formula; space group; system; method; result
Mg3Ru3Ga2B; P31m; In substituting for Ga, 1 in 6; BEEF-vdW; near-Fermi-level density of states (DOS, window half-width ≈ 0.4 eV) 0.567 states/eV per atom
Zr2Ta2MoC5; Cm; B substituting for C (next to 6 Ta), 1 in 15; r2SCAN; near-Fermi-level density of states (DOS, window half-width ≈ 0.4 eV) 0.288 states/eV per atom
Sr2Pd4Sn3As; P-4m2, no. 115; neutral antisite Sn on the Pd sublattice (site 1 of 3), calculated in a cell of 30 atoms; r2SCAN; near-Fermi-level density of states (DOS, window half-width ≈ 0.4 eV) 0.453 states/eV per atom
Cu2BiO4; I41/a, no. 88; -; r2SCAN; "near-Fermi-level density of states (DOS, window half-width ≈ 0.4 eV) 0.296 states/eV per atom; degree of spin polarisation around E_F 63.51 %; maximum atom-resolved spin moment 0.327 μ_B"
Ti5Sn3; P63/mcm, no. 193; Sc at the Ti position (15-fold site), 1 out of 20; HSE03; near-Fermi-level density of states (DOS, window half-width ≈ 0.4 eV) 0.586 states/eV per atom
PdIn; Pm-3m, no. 221; -; r²SCAN+rVV10; near-Fermi-level density of states (DOS, window half-width ≈ 0.4 eV) 0.314 states/eV per atom
Te3As4; C2/m; neutral As interstitial, 42-atom cell; MS0; near-Fermi-level density of states (DOS, window half-width ≈ 0.4 eV) 0.318 states/eV per atom
MnPdP; P31m, no. 157; neutral P vacancy (3-fold site), calculated in a cell of 27 atoms; BLYP; "near-Fermi-level density of states (DOS, window half-width ≈ 0.4 eV) 0.648 states/eV per atom; degree of spin polarisation around E_F -45.33 %; total spin magnetic moment of the cell 24.28 μ_B; maximum atom-resolved spin moment 3.279 μ_B"
FePd3; P63/mmc, no. 194; Cr at the Fe position, 1 out of 6; PBEsol; "near-Fermi-level density of states (DOS, window half-width ≈ 0.4 eV) 0.983 states/eV per atom; degree of spin polarisation around E_F -11.52 %; total spin magnetic moment of the cell 24.05 μ_B; maximum atom-resolved spin moment 3.316 μ_B"
Ag3Cu3Al; R3m, no. 160; -; r2SCAN; near-Fermi-level density of states (DOS, window half-width ≈ 0.4 eV) 0.267 states/eV per atom
FeNiAl2; P4/mmm, no. 123; Au at the Ni position, 1 out of 8; vdW-DF-cx; near-Fermi-level density of states (DOS, window half-width ≈ 0.4 eV) 0.571 states/eV per atom
Ir12CoNi2; I4/m; -; TM; "near-Fermi-level density of states (DOS, window half-width ≈ 0.4 eV) 1.099 states/eV per atom; degree of spin polarisation around E_F -3.47 %; maximum atom-resolved spin moment 1.646 μ_B"
RhPt9Ni2; P4/mmm, no. 123; Mn at the Ni position, 1 out of 8; PBEsol; "near-Fermi-level density of states (DOS, window half-width ≈ 0.4 eV) 1.495 states/eV per atom; degree of spin polarisation around E_F -10.10 %; total spin magnetic moment of the cell 12.88 μ_B; maximum atom-resolved spin moment 3.582 μ_B"
Ti4CuAl3; P3m1, no. 156; Ga at the Al position (next to 9 Al and 3 Cu), 1 out of 12; GAM; near-Fermi-level density of states (DOS, window half-width ≈ 0.4 eV) 0.912 states/eV per atom
TaSn2PtSe8; P3m1, no. 156; Ga at the Sn position (site 2 of 2), 12.5% Ga-doped; rVV10; near-Fermi-level density of states (DOS, window half-width ≈ 0.4 eV) 0.362 states/eV per atom
LaPdAuSn2; P-1, no. 2; neutral antisite La on the Pd sublattice, calculated in a cell of 30 atoms; HSE06; near-Fermi-level density of states (DOS, window half-width ≈ 0.4 eV) 0.358 states/eV per atom
Ag12Zn3Ga; P4/mmm, no. 123; neutral Ag vacancy (site 4 of 5), calculated in a cell of 32 atoms; HSE06; near-Fermi-level density of states (DOS, window half-width ≈ 0.4 eV) 0.242 states/eV per atom
HfZr6C2N5; Imm2; -; MS-PBEl; near-Fermi-level density of states (DOS, window half-width ≈ 0.4 eV) 0.271 states/eV per atom
Zr2Nb3Fe; R-3m, no. 166; Sn at the Nb position, 1 out of 12; BEEF-vdW; near-Fermi-level density of states (DOS, window half-width ≈ 0.4 eV) 0.909 states/eV per atom
ordered Hf2.5Zr0.5C2N; P3m1, no. 156; P at the C position (site 1 of 4), 1 out of 16; r2SCAN; near-Fermi-level density of states (DOS, window half-width ≈ 0.4 eV) 0.175 states/eV per atom
Na6FeS4; P63mc; -; LDA; "near-Fermi-level density of states (DOS, window half-width ≈ 0.4 eV) 0.363 states/eV per atom; degree of spin polarisation around E_F -99.00 %; maximum atom-resolved spin moment 3.339 μ_B"
Ti8CN4; P-4m2, no. 115; Nb at the Ti position (site 4 of 4), 1 out of 16; HSE06; near-Fermi-level density of states (DOS, window half-width ≈ 0.4 eV) 0.379 states/eV per atom
Mg2TaAlB8; P6/mmm, no. 191; neutral antisite Mg on the Al sublattice, calculated in a cell of 48 atoms; v2-sregTM; near-Fermi-level density of states (DOS, window half-width ≈ 0.4 eV) 0.168 states/eV per atom
TaNi5; Cmmm, no. 65; Hf at the Ta position, 1 out of 6; WC; near-Fermi-level density of states (DOS, window half-width ≈ 0.4 eV) 0.938 states/eV per atom